PBE0-D3(BJ)/SMD//B3LYP-D4 run on aqueous scission of the silicon–oxygen bond in SiF3-OSi(OH)3 (a molecular model for SiO2) by H3PO4 in the presence of H3O⁺, 3 more waters included explicitly, 1 mol dm⁻³ etchant with its components already associated, proceeds associatively (remark: this method missed its lab check) finished: G(reactant complex) − G(separated reactants) at 25 °C = 25.9 kJ mol⁻¹, G_rel of the 1st intermediate (adduct, T = 25 °C, referenced to separated reactants) = 24.0 kJ mol⁻¹, ΔG‡(TS2) with respect to the separated reactants for Si–O bond formation at 25 °C = 47.8 kJ mol⁻¹, Gibbs free energy of the third intermediate (adduct) relative to the separated reactants at 25 °C = 56.5 kJ mol⁻¹, ΔG(isolated reactants → Si–O cleavage TS4) at 25 °C = 61.5 kJ mol⁻¹
LC-ωPBE-D3(BJ)/SMD//B3LYP-D4 run on aqueous reaction of water with the SiO2 model cluster Si(OH)3-OSi(OH)3 that breaks the Si–O bond, associative reaction in pure water with 6 more waters included explicitly (remark: this method missed its lab check) finished: G(reactant complex) − G(separated reactants) at 25 °C = -10.5 kJ mol⁻¹, G_rel of the 1st intermediate (adduct, T = 25 °C, referenced to separated reactants) = 41.0 kJ mol⁻¹, ΔG of the second intermediate vs. separated reactants (adduct, 25 °C) = 64.6 kJ mol⁻¹, Gibbs free energy of the third intermediate (adduct) relative to the separated reactants at 25 °C = 61.0 kJ mol⁻¹, relative Gibbs energy of the post-reaction complex (25 °C, separated reactants as zero) = 12.4 kJ mol⁻¹
LC-ωPBE-D3(BJ)/SMD//B3LYP-D4 run on aqueous cleavage of the Ge-H bond of Ge(GeH3)3-H (a cluster model of germanium) by F⁻ with NH4⁺, 3 extra explicit H2O, [preassociated etchant] = 1 M, direct route, no adduct (remark: this method missed its lab check) finished: G(reactant complex) − G(separated reactants) at 25 °C = 21.3 kJ mol⁻¹, Gibbs energy of the activated complex minus that of the isolated reactants at 25 °C (Ge–F formation and Ge–H rupture with transfer of hydrogen) = 156.4 kJ mol⁻¹, relative Gibbs energy of the post-reaction complex (25 °C, separated reactants as zero) = 61.3 kJ mol⁻¹
r²SCAN-D4/SMD//B3LYP-D4 run on W–N bond cleavage in WO2(OH)-NHWO2OH (a cluster model of an oxidized tungsten nitride surface) by HF in aqueous solution, microsolvated by 3 extra waters, 1 mol/L etchant, metal binds the entering ligand first (remark: this method missed its lab check; includes the metal's uptake of water; the metal may hold too few waters; forms with a further bridge, which can be much lower, were left out) finished: G(reactant complex) − G(separated reactants) at 25 °C = -36.5 kJ mol⁻¹, ΔG_TS1 relative to the sum of the isolated reactants (W–F bond making, T = 25 °C) = -26.5 kJ mol⁻¹, G_rel of the intermediate after coordination of a new non-water ligand to the metal and before bond cleavage (25 °C, reference: separated reactants) = -33.8 kJ mol⁻¹, relative Gibbs energy of the post-reaction complex (25 °C, separated reactants as zero) = -124.2 kJ mol⁻¹
ωB97M-V/C-PCM//B3LYP-D4 run on H3PO4-mediated Zr–O bond scission in the ZrO2 model cluster Zr(OH)3-OZr(OH)3 in water, no additional explicit H2O molecules, 1 mol/L etchant, path in which the incoming group first binds to the metal (remark: this method missed its lab check; includes the metal's uptake of water; the metal may hold too few waters; forms with a further bridge, which can be much lower, were left out) finished: G(reactant complex) − G(separated reactants) at 25 °C = 0.3 kJ mol⁻¹, Gibbs free energy of the first intermediate (bond intact, new non-water ligand on the metal) relative to the separated reactants at 25 °C = -11.3 kJ mol⁻¹, second-intermediate free energy referenced to the free reactants (bond not yet broken, entering group other than water bonded to the metal, 25 °C) = -55.8 kJ mol⁻¹, Gibbs free energy of TS3 (H transfer) relative to the separated reactants at 25 °C = -14.0 kJ mol⁻¹, third-intermediate free energy relative to infinitely separated reactants (non-water ligand added to the metal, bond still intact, T = 25 °C) = -31.3 kJ mol⁻¹, ΔG‡ of TS4 measured from the separated reactants (Zr–O bond-forming step, 25 °C) = -13.2 kJ mol⁻¹
PBE0-D3(BJ)/SMD//B3LYP-D4 run on the aqueous cleavage of the Si-N bond of Si(NHSiH3)3-NH2 (a cluster model of silicon nitride) by HO2⁻ (keeping its O-O bond), 3 further explicit waters, etchant at 1 mol/L, associative path (remark: this method missed its lab check) finished: G(reactant complex) − G(separated reactants) at 25 °C = 10.3 kJ mol⁻¹, ΔG_TS1 relative to the sum of the isolated reactants (Si–O bond making, T = 25 °C) = 41.3 kJ mol⁻¹, G_rel of the 1st intermediate (adduct, T = 25 °C, referenced to separated reactants) = 24.7 kJ mol⁻¹, TS2 free energy referenced to the free reactants (H-transfer step, T = 25 °C) = 40.1 kJ mol⁻¹, ΔG of the second intermediate vs. separated reactants (adduct, 25 °C) = 15.5 kJ mol⁻¹, relative Gibbs energy of the post-reaction complex (25 °C, separated reactants as zero) = -24.6 kJ mol⁻¹
ωB97M-V/SMD//B3LYP-D4 run on aqueous H2O2/F⁻ oxidation of the Ge-H bond of GeH3-H, 3 more explicit waters, c(etchant) = 1 mol/L, etchant preassembled, oxidation in one step (remark: this method missed its lab check) finished: G(reactant complex) − G(separated reactants) at 25 °C = 19.3 kJ mol⁻¹, relative Gibbs energy of the post-reaction complex (25 °C, separated reactants as zero) = -337.2 kJ mol⁻¹
ωB97M-V/SMD//B3LYP-D4 run on the aqueous cleavage of the Si-C bond of SiF3-CH3 (a cluster model of a low-k organosilicate) by water, 6 further explicit waters, in pure water, associative path (remark: this method missed its lab check) finished: G(reactant complex) − G(separated reactants) at 25 °C = 25.5 kJ mol⁻¹, ΔG_TS1 relative to the sum of the isolated reactants (Si–O bond making, T = 25 °C) = 35.5 kJ mol⁻¹, G_rel of the 1st intermediate (adduct, T = 25 °C, referenced to separated reactants) = 33.6 kJ mol⁻¹, ΔG of the second intermediate vs. separated reactants (adduct, 25 °C) = 23.9 kJ mol⁻¹, TS3 ΔG relative to infinitely separated reactants, Si-C cleavage and H transfer, 25 °C = 145.3 kJ mol⁻¹, relative Gibbs energy of the post-reaction complex (25 °C, separated reactants as zero) = -68.6 kJ mol⁻¹
r²SCAN-D4/SMD//B3LYP-D4 run on wet-chemical Ge-Si bond oxidation in SiGe (GeH2(OH)-SiH3 cluster) by aqueous H2O2 containing HCl, microsolvated by 3 additional waters, 1 M etchant with its components preassociated, oxidation via a stepwise route (remark: this method missed its lab check) finished: G(reactant complex) − G(separated reactants) at 25 °C = 9.0 kJ mol⁻¹, G(INT1) − G(separated reactants) at 25 °C with the bond intact = 60.2 kJ mol⁻¹, ΔG of IM2 relative to isolated reactants at 25 °C (bond broken, vacated site empty) = 52.6 kJ mol⁻¹, Gibbs energy of the third transition state relative to the separated reactants (Ge-O forms, O-O breaks and H transfer, 25 °C) = 64.5 kJ/mol, relative Gibbs energy of the post-reaction complex (25 °C, separated reactants as zero) = -442.2 kJ mol⁻¹
r²SCAN-D4/SMD//B3LYP-D4 run on the aqueous cleavage of the Si-O bond of Si(OSiH3)2(OH)-OH (a cluster model of SiO2) by OH⁻, 3 further explicit waters, etchant at 1 mol/L, associative path (remark: this method missed its lab check) finished: G(reactant complex) − G(separated reactants) at 25 °C = -20.3 kJ mol⁻¹, ΔG_TS1 referenced to the separate reactants (Si–O bond making and H transfer, T = 25 °C) = 38.1 kJ mol⁻¹, ΔGIM relative to the sum of the isolated reactants (adduct intermediate, T = 25 °C) = 7.5 kJ mol⁻¹, Gibbs free energy of TS2 (Si–O bond cleavage with H transfer) relative to the separated reactants at 25 °C = 34.2 kJ mol⁻¹, relative Gibbs energy of the post-reaction complex (25 °C, separated reactants as zero) = -17.6 kJ mol⁻¹
PBE0-D3(BJ)/SMD//B3LYP-D4 run on aqueous Si-Si bond cleavage of SiH2-Si by water with H3PO4 assisting, ten-atom silicon cage capped with H, edge site, as on the (100) face (cluster model), direct reaction in 1 M etchant without forming an adduct, 3 extra explicit solvent waters (remark: this method missed its lab check) finished: G(reactant complex) − G(separated reactants) at 25 °C = 33.1 kJ mol⁻¹, ΔG_TS1 relative to infinitely separated reactants (Si-O made, Si-Si broken, 2 H transferred), 25 °C = 125.0 kJ mol⁻¹, ΔG of the intermediate vs. separated reactants (bond broken, new group bound to the center, 25 °C) = 112.1 kJ mol⁻¹, relative Gibbs energy of TS2 (2 H transfers, 25 °C, separated reactants = 0) = 119.6 kJ mol⁻¹, relative Gibbs energy of the post-reaction complex (25 °C, separated reactants as zero) = -1.3 kJ mol⁻¹
r²SCAN-D4/SMD//B3LYP-D4 run on the aqueous cleavage of the Si-N bond of Si(OPO(OH)2)(OH)2-NHSiH3 (a cluster model of nitride in phosphoric acid) by OH⁻ with N(CH3)4⁺, 3 further explicit waters, etchant at 1 mol/L, its parts already together, associative path (remark: this method missed its lab check) finished: G(reactant complex) − G(separated reactants) at 25 °C = -99.5 kJ mol⁻¹, ΔG_TS1 referenced to the separate reactants (Si–O bond making and H transfer, T = 25 °C) = -39.6 kJ mol⁻¹, ΔGIM relative to the sum of the isolated reactants (adduct intermediate, T = 25 °C) = -103.1 kJ mol⁻¹, free energy of the second transition state (Si–N bond breaking) relative to the isolated reactants at 25 °C = -94.2 kJ mol⁻¹, relative Gibbs energy of the post-reaction complex (25 °C, separated reactants as zero) = -138.6 kJ mol⁻¹
ωB97M-V/SMD//B3LYP-D4 run on the aqueous oxidation of the Si-H bond of Si(OSiH3)2(SiH3)-H (a cluster model of silicon's native oxide) by ClO⁻, 3 further explicit waters, etchant at 1 mol/L, multistep oxidation (remark: this method missed its lab check) finished: G(reactant complex) − G(separated reactants) at 25 °C = 34.0 kJ mol⁻¹, ΔGIM relative to the sum of the isolated reactants (adduct intermediate, T = 25 °C) = 18.5 kJ mol⁻¹, relative Gibbs free energy of transition state 2 vs. separated reactants, H–O bond forming, Si–H and O–Cl bonds breaking, at 25 °C = 67.1 kJ mol⁻¹, relative Gibbs energy of the post-reaction complex (25 °C, separated reactants as zero) = -408.4 kJ mol⁻¹
ωB97M-V/SMD//B3LYP-D4 run on solution-phase oxidation by HO2⁻ of the Si–Si linkage in Si(SiH3)(OH)2–SiH3 (a cluster mimicking silicon, with water as solvent), +1 explicit H2O, [etchant] = 1 M, multi-step oxidation mechanism (remark: this method missed its lab check; with so few waters the separated reactants lie too high, so the etchant seems too reactive) finished: G(reactant complex) − G(separated reactants) at 25 °C = -10.5 kJ mol⁻¹, ΔGIM relative to the sum of the isolated reactants (adduct intermediate, T = 25 °C) = -10.8 kJ mol⁻¹, second transition-state free energy at 25 °C for silicon–oxygen bond formation with hydrogen transfer and cleavage of the Si–Si and O–O bonds, referenced to infinitely separated reactants = 4.5 kJ mol⁻¹, relative Gibbs energy of the post-reaction complex (25 °C, separated reactants as zero) = -557.9 kJ mol⁻¹
LC-ωPBE-D3(BJ)/SMD//B3LYP-D4 run on the aqueous cleavage of the Si-C bond of SiF3-CH2SiH3 (a cluster model of SiC or SiCO) by water (helped by ethylenediamine), 3 further explicit waters, etchant at 1 mol/L, associative path (remark: this method missed its lab check) finished: G(reactant complex) − G(separated reactants) at 25 °C = 26.0 kJ mol⁻¹, ΔG_TS1 referenced to the separate reactants (Si–O bond making and H transfer, T = 25 °C) = 32.4 kJ mol⁻¹, G_rel of the 1st intermediate (adduct, T = 25 °C, referenced to separated reactants) = -31.9 kJ mol⁻¹, ΔG_TS2 (Si-O bond forming + H transfer, T = 25 °C, relative to the free reactants) = 10.4 kJ mol⁻¹, ΔG of the second intermediate vs. separated reactants (adduct, 25 °C) = 0.1 kJ mol⁻¹, TS3 ΔG relative to infinitely separated reactants, Si-C cleavage and H transfer, 25 °C = 110.0 kJ mol⁻¹
ωB97M-V/SMD//B3LYP-D4 run on aqueous oxidation of the SiH2-Si back bond at an edge site of an H-capped Si10 cluster modelling silicon (100), by H2O2 with HF, 3 more explicit waters, c(etchant) = 1 mol/L, etchant preassembled, oxidation in one step (remark: this method missed its lab check) finished: G(reactant complex) − G(separated reactants) at 25 °C = 27.1 kJ mol⁻¹, Gibbs energy of the transition state relative to the separated reactants (2 Si-O bonds form, Si-Si breaks, O-O breaks and 4 H transfers, 25 °C) = 123.5 kJ mol⁻¹, relative Gibbs energy of the post-reaction complex (25 °C, separated reactants as zero) = -443.6 kJ mol⁻¹